[r2SCAN meta-GGA] CeNi4Si [Cmmm]: ε_2^inter(0.5 eV) = 69, ε_2^inter(0.75 eV) = 56, ε_2^inter(1 eV) = 55, ε_2^inter(1.25 eV) = 46, ε_2^inter(1.5 eV) = 35, ε_2^inter(2 eV) = 21
[r2SCAN meta-GGA] orthorhombic Ta₄W₃Rh [Pmmm, No. 47]: unscreened plasma energy of the conduction electrons = 5.06 eV, minimum unscreened ħω_p over polarizations = 4.82 eV, position of the lowest plasmon resonance = 23.43 eV, negative of the ratio of the real to the imaginary part of the permittivity at 633 nm = 0.25, solar absorptance α_s (opaque) = 36 %, T_lum (film thickness 10 nm) = 18 %